Computed values

At the PBE level, Cu2OSe in P-4m2 (-0.8% equibiaxial strain in (001)) shows a lattice parameter a of 3.226 Å, a lattice parameter c of 5.927 Å, a theoretical density of 5.977 g/cm3, an average nearest-neighbour interatomic distance of 2.100 Å, a minimum distance from Cu to its nearest neighbors of 1.998 Å and a longest Cu–neighbour distance in the first coordination sphere of 1.998 Å. According to PBE, ordered NiSi0.25Ge0.75 in Pm (uniaxially strained by +1% along [100]) has a lattice parameter a of 5.412 Å, a unit-cell edge length b of 3.416 Å, a lattice parameter c of 5.799 Å, a theoretical density of 7.446 g/cm3, an average nearest-neighbour interatomic distance of 2.342 Å and a minimum distance from Ge to its nearest neighbors of 2.350 Å. According to SevenNet-l3i5 (machine-learned potential), Ta2LaKO6 in P4/mmm has a formation enthalpy of -2.78 eV per atom. According to PBEsol, SnHfO4 in Pnc2 has a formation enthalpy of -2.69 eV per atom. According to SevenNet-0 (machine-learned potential), alpha-silicon nitride in P31c (-0.5% equibiaxial strain in (10-10)) has a strain energy of 0.744 meV per atom and a mean in-plane stress (negative in compression) of -2.259 GPa. At the HSE06@PBE level, ordered Mg0.5Cd0.25Zn0.25O in P4/mmm (-1% equibiaxial strain in (100)) shows a theoretical energy gap of 1.57 eV. At the PBEsol level, Li4AsH in I41/a (-0.75% uniaxial strain along [001]) shows a lattice parameter a of 5.347 Å, a lattice parameter c of 12.39 Å, a theoretical density of 1.944 g/cm3, an average nearest-neighbour interatomic distance of 1.974 Å, a minimum distance from H to its nearest neighbors of 1.865 Å and a longest H–neighbour distance in the first coordination sphere of 1.865 Å. At the PBE level, TlSbO3 in R-3 shows a hole effective mass m_h* harmonically averaged over directions of 0.848 m_e. At the PBEsol level, Na4H3F in P4/mmm (+0.75% [110]/[001] shear strain) shows a theoretical energy gap of 3.80 eV. At the rev-vdW-DF2 level, ordered MnGeSe1.5Te0.5 in Pm shows a net spin moment of 1.19 μ_B/atom. According to PBE, PbSi2C3 in Imm2 (uniaxially strained by +1.6% along [010]) (remark: without LO-TO splitting) has an ω_max(Γ) of 795 1/cm. At the r2SCAN level, CuO in P42/mmc shows a D(E) averaged from about 0.2 eV below to about 0.2 eV above E_F of 0.546 states/eV per atom and an average Fermi velocity of 3.013 10⁵ m/s. According to PBE+U, CrTl3F6 in Fm-3m has a volume per atom of 19.4 Å3/atom. At the PBE level, ordered Hf0.5Zr0.5O2 in Pban (+2% equibiaxial strain in (100)) shows a volume per atom of 11.8 Å3/atom. According to LAK, ordered Hf0.8Ti0.2C in Immm (remark: doubtful: it includes the strain energy of another functional's geometry) has a formation enthalpy of -1.02 eV per atom. At the PBEsol level, SnAuMgAg in F-43m shows a D(E) averaged from about 0.2 eV below to about 0.2 eV above E_F of 0.307 states/eV per atom and an average Fermi velocity of 8.856 10⁵ m/s.